We ran RPBE on r2SCAN geometries on Bi substituted at the Ti position in non-crystalline Ti35Al15N50 (mean over sites) (remark: not checked against measurements; a learned potential made the glass; some hops don't start from their lowest state; some hops differ from the host atom's; only 1 site gave a value; sites were chosen for an easy hop of the host's atom) and found that its vacancy binding energy, E_b, with a neighbouring Ti vacancy (positive if attractive) is 0.46 eV and its vacancy-hop activation energy relative to Ti self-diffusion (migration barrier difference minus binding energy) is -0.89 eV.

We ran PBEsol on r2SCAN geometries on Rh on Ti's site in amorphous Ti47N33O20 (mean over sites) (remark: not checked against measurements; a learned potential made the glass; some hops don't start from their lowest state; sites were chosen for an easy hop of the host's atom) and found that its vacancy binding energy, E_b, with a neighbouring Ti vacancy (positive if attractive) is -0.22 eV and its vacancy-hop activation energy relative to Ti self-diffusion (migration barrier difference minus binding energy) is -0.29 eV.

We ran PBEsol on r2SCAN geometries on Pt on Ti's site in amorphous TiB2 (mean over sites) (remark: not checked against measurements; a learned potential made the glass; some hops differ from the host atom's; sites were chosen for an easy hop of the host's atom) and found that its vacancy binding energy, E_b, with a neighbouring Ti vacancy (positive if attractive) is 0.13 eV and its vacancy-hop activation energy relative to Ti self-diffusion (migration barrier difference minus binding energy) is -0.87 eV.

We ran RPBE on r2SCAN geometries on Ga substituted at the Ti position in non-crystalline Ru50Ti50 (mean over sites) (remark: not checked against measurements; a learned potential made the glass; only 1 site gave a value; sites were chosen for an easy hop of the host's atom) and found that its vacancy binding energy, E_b, with a neighbouring Ti vacancy (positive if attractive) is 0.11 eV and its migration energy for exchange with a neighbouring Ti vacancy is 0.88 eV.

When Ag on Ti's site in amorphous Ti42Si8N50 (mean over sites) is calculated with PBEsol on r2SCAN geometries (remark: not checked against measurements; a learned potential made the glass; only 2 sites gave a value; sites were chosen for an easy hop of the host's atom), the vacancy binding energy, E_b, with a neighbouring Ti vacancy (positive if attractive) is -0.31 eV.

We ran PBEsol on r2SCAN geometries on Sb substituted at the Ti position in non-crystalline TiB2 (mean over sites) (remark: not checked against measurements; a learned potential made the glass; some hops differ from the host atom's; only 2 sites gave a value; sites were chosen for an easy hop of the host's atom) and found that its vacancy binding energy, E_b, with a neighbouring Ti vacancy (positive if attractive) is 0.69 eV and its vacancy-hop activation energy relative to Ti self-diffusion (migration barrier difference minus binding energy) is -1.00 eV.

When Sb substituted at the Ti position in non-crystalline TiN (mean over sites) is calculated with PBEsol on r2SCAN geometries (remark: not checked against measurements; a learned potential made the glass; only 1 site gave a value; sites were chosen for an easy hop of the host's atom), the vacancy binding energy, E_b, with a neighbouring Ti vacancy (positive if attractive) is 0.61 eV and the vacancy-hop activation energy relative to Ti self-diffusion (migration barrier difference minus binding energy) is -1.50 eV.

We ran RPBE on r2SCAN geometries on Hf substituted at the Ti position in non-crystalline Ti35Al15N50 (mean over sites) (remark: not checked against measurements; a learned potential made the glass; some hops don't start from their lowest state; only 2 sites gave a value; sites were chosen for an easy hop of the host's atom) and found that its vacancy binding energy, E_b, with a neighbouring Ti vacancy (positive if attractive) is 0.13 eV and its vacancy-hop activation energy relative to Ti self-diffusion (migration barrier difference minus binding energy) is -0.43 eV.